First-principles data

r2SCAN predicts that AuNi8Zr3 (P3m1) has a net spin moment μS from a spin-orbit calculation of 0.20 μB per formula unit. r2SCAN predicts that BiAg2BaF8 (Pmn2_1) has a net spin moment μS from a spin-orbit calculation of 0.98 μB per formula unit. r2SCAN predicts that V9Au2Al (Pmmm) has a net spin moment μS from a spin-orbit calculation of 0.15 μB per formula unit. r2SCAN+rVV10 predicts that AuBa4S3 (Pmmm) has a net spin moment μS from a spin-orbit calculation of 0.22 μB per formula unit. r2SCAN+rVV10 gives Bi5ZnLa8 (I-4) a net spin moment μS from a spin-orbit calculation of 1.43 μB per formula unit. r2SCAN gives Ba3Pt2 (R-3c) a net spin moment μS from a spin-orbit calculation of 0.26 μB per formula unit. r2SCAN gives SnLa4GeO (Cmcm) a net spin moment μS from a spin-orbit calculation of 1.27 μB per formula unit. r2SCAN gives Sn3YBa4O12 (Im-3m) a net spin moment μS from a spin-orbit calculation of 0.99 μB per formula unit. r2SCAN gives Ra4RbF10 (I4/mmm) a net spin moment μS from a spin-orbit calculation of 0.95 μB per formula unit. r2SCAN predicts that Bi2Ir2Y7 (Imm2) has a net spin moment μS from a spin-orbit calculation of 1.80 μB per formula unit. r2SCAN predicts that Ga2MnHf (Pnma) has a net spin moment μS from a spin-orbit calculation of 1.04 μB per formula unit. r2SCAN gives La5Ir2In (I4/mcm) a net spin moment μS from a spin-orbit calculation of 0.61 μB per formula unit. r2SCAN predicts that SnCuAgF6 (P-31c) has a net spin moment μS from a spin-orbit calculation of 0.06 μB per formula unit. r2SCAN gives GaAuLa4 (P2_1/m) a net spin moment μS from a spin-orbit calculation of 0.68 μB per formula unit. r2SCAN predicts that Sn2La4Si (C2/m) has a net spin moment μS from a spin-orbit calculation of 1.33 μB per formula unit. r2SCAN gives BiTi4Sb (Cmmm) a net spin moment μS from a spin-orbit calculation of 1.65 μB per formula unit. r2SCAN predicts that Cr3Ta4 (P6/mmm) has a net spin moment μS from a spin-orbit calculation of 0.17 μB per formula unit. r2SCAN predicts that BiSnSr4 (P4/mmm) has a net spin moment μS from a spin-orbit calculation of 0.87 μB per formula unit. r2SCAN predicts that AcCdNa2F8 (Pmmm) has a net spin moment μS from a spin-orbit calculation of 1.00 μB per formula unit. r2SCAN+rVV10 gives Ba7Te5Se (Cmcm) a net spin moment μS from a spin-orbit calculation of 0.95 μB per formula unit. r2SCAN+U predicts that K4LiPu3O8 (C2/m) has a net spin moment μS from a spin-orbit calculation of 4.85 μB per formula unit. r2SCAN predicts that Cu2Ir3RuB3 (Amm2) has a net spin moment μS from a spin-orbit calculation of 0.00 μB per formula unit. r2SCAN predicts that Ga2IrRuFe2Ti2 (P-4m2) has a net spin moment μS from a spin-orbit calculation of 0.55 μB per formula unit. r2SCAN+rVV10 predicts that CuMn5Te8 (F-43m) has a net spin moment μS from a spin-orbit calculation of 20.11 μB per formula unit.